Crystal, System, Method, Remark, Electron collisional ionisation rate coefficient in a Maxwellian plasma with kT_e = 2 eV [m³/s], Electron collisional ionisation rate coefficient in a Maxwellian plasma with kT_e = 3 eV [m³/s], Electron collisional ionisation rate coefficient in a Maxwellian plasma with kT_e = 5 eV [m³/s], Electron collisional ionisation rate coefficient in a Maxwellian plasma with kT_e = 10 eV [m³/s]
gaseous Hf(MeCp)(NMe2)3, name: tris(dimethylamido)(methylcyclopentadienyl)hafnium, binary-encounter-Bethe (BEB) theory on Hartree-Fock orbitals with an ωB97M-V threshold, not checked against measurements; Hartree-Fock's electronic state may differ from DFT's, 1.7e-15, 1e-14, 5.8e-14, 2.8e-13